First-principles data

hexagonal Mo4Co3 [P6/mmm, hexagonal] was studied in HISS, where its N(E) within ~0.4 eV of E_F equals 0.542 states/eV per atom.
Sn substituting for Al in YScPt4Al2 [P-6m2] (1 in 8) was studied in AM05, where its N(E) within ~0.4 eV of E_F equals 0.500 states/eV per atom.
The neutral germanium self-interstitial in monoclinic Si3CGe2 [Cm, monoclinic] (36 atoms per supercell) was studied in HSE06, where its N(E) within ~0.4 eV of E_F equals 0.034 states/eV per atom.
Within GAM, tetragonal ruthenium(IV) oxide [P42/mnm, tetragonal] is found to have a N(E) within ~0.4 eV of E_F of 0.705 states/eV per atom.
Within PBEsol, tetragonal NiPtCu6 [P4/mmm, tetragonal] is found to have a N(E) within ~0.4 eV of E_F of 0.624 states/eV per atom and an alloy formation enthalpy from the Pm-3m parent compounds PtCu3 and NiCu3 of 8.099 meV/atom.
A neutral Au vacancy (5-fold site) in Sr2MgAu3Ga4 [P-4m2] (30-atom cell) was studied in PBEsol, where its N(E) within ~0.4 eV of E_F equals 0.482 states/eV per atom.
Within v2-sregTM, orthorhombic Au4Li2Pd [Immm, orthorhombic] is found to have a N(E) within ~0.4 eV of E_F of 0.305 states/eV per atom.
Within r²SCAN+rVV10, manganese-site vanadium in tetragonal Mn2Co5Ni [I4/mmm, tetragonal] (substituted fraction x = 1/8) (remark: doubtful) is found to have a N(E) within ~0.4 eV of E_F of 0.791 states/eV per atom, a spin polarization P close to the Fermi level of -50.69 %, a total spin magnetic moment of the cell of 59.03 μ_B and a largest on-site spin moment of 3.499 μ_B.
Iridium-site palladium in hexagonal Y3Ir2RhZn3 [P-62m, hexagonal] (dopant: Pd, 8.33%) was studied in PBEsol, where its N(E) within ~0.4 eV of E_F equals 0.499 states/eV per atom.
triclinic In2PSb [P-1, triclinic] was studied in PBEsol, where its N(E) within ~0.4 eV of E_F equals 0.328 states/eV per atom.
Manganese-site gold (3-fold site) in cubic Mn23C6 [Fm-3m, cubic] (substituted fraction x = 1/23) was studied in vdW-DF-cx (remark: doubtful), where its N(E) within ~0.4 eV of E_F equals 1.065 states/eV per atom, its spin polarization P close to the Fermi level equals 3.78 %, its total spin magnetic moment of the cell equals 9.008 μ_B and its largest on-site spin moment equals 2.033 μ_B.
Within rev-vdW-DF2, a neutral molybdenum antisite on the aluminum site in trigonal Ti3MoAl2 [P-3m1, trigonal] (54 atoms per supercell) is found to have a N(E) within ~0.4 eV of E_F of 0.618 states/eV per atom.
Within EV93, Ni4GeSi [Pmn21] is found to have a N(E) within ~0.4 eV of E_F of 0.439 states/eV per atom.
Within PBEsol, monoclinic Ir2Co2PtAl5 [C2/m, monoclinic] (remark: doubtful: it relaxed to a cell whose proportions differ from the given one's by over 8%) is found to have a N(E) within ~0.4 eV of E_F of 0.364 states/eV per atom.
Within HSE06, a neutral missing iridium atom (site 2 of 2) in orthorhombic Y2Ir4RhB4 [Fmmm, orthorhombic] (33 atoms per supercell) is found to have a N(E) within ~0.4 eV of E_F of 0.181 states/eV per atom.
A neutral nickel antisite on the gallium site (4-fold site) in tetragonal Y2Ni4Ga3Si [P-4m2, tetragonal] (30 atoms per supercell) was studied in r²SCAN+rVV10, where its N(E) within ~0.4 eV of E_F equals 0.629 states/eV per atom.